We ran WC on MnCdTe2 (space group R3m) (remark: not the ground state) and found that its largest on-site spin moment is 4.163 μB.
When Sr2FeSb2O6 (space group I4/mmm) is calculated with PBE+U, the a-axis length is 3.811 Å and the lattice parameter c is 22.82 Å.
When CrTiCN (space group Cm) (+3% biaxial strain in the (001) plane) is calculated with DFT-PBEsol, the total magnetic moment per atom is 0.00 μ_B/atom.
We ran MACE-MPA-0 (machine-learned potential) on TlAlP$_2$ (space group R3m) and found that its wavenumber of the lowest-lying optical phonon at the Brillouin zone centre (negative if imaginary) is 64.31 cm-1.